HSE06@PBE run on trigonal CdMgSSe (P3m1, trigonal) finished: computed bandgap = 2.51 eV
TPSS run on trigonal YScInN3 (P3m1, trigonal) finished: computed bandgap = 1.20 eV
r2SCAN meta-GGA run on rhombohedral Co4NiSi10 (R-3m, rhombohedral), +2.4% biaxial strain in the (10-10) plane finished: computed bandgap = 0.00 eV
r²SCAN+rVV10 run on HfVSe2Te2, two-dimensional crystal finished: computed bandgap = 0.00 eV